DFT results

BaLa$_{2}$Zn$_{3}$ (P4/mmm) by r2SCAN+SOC -> electronic DOS in a window of about ±0.2 eV centered on the Fermi energy 0.789 states/eV per atom
Ni$_{2}$SnSb (P$\bar{6}$m2), under biaxial strain of -1.2% in the (0001) plane by vdW-DF3-opt2 -> electronic DOS in a window of about ±0.2 eV centered on the Fermi energy 0.488 states/eV per atom, mean Fermi velocity ⟨v$_{F}$⟩ 6.481 10⁵ m/s, ΔE vs. the undeformed cell 2.570 meV atom⁻¹, mean biaxial stress (tension positive) -2.120 GPa